At the r²SCAN, with faces that PET-OMat relaxed and DFT didn't level, KTlO2 [No. 166] (face: (0 0 1)) shows a formation energy of a 5 nm particle, from slabs that a learned potential alone relaxed of -1.140 eV per atom.
According to r²SCAN, with faces that PET-OMat relaxed and DFT didn't, high-temperature monoclinic bismuth(III) phosphate has a formation energy of a 5 nm particle, from slabs that a learned potential alone relaxed of -2.042 eV per atom.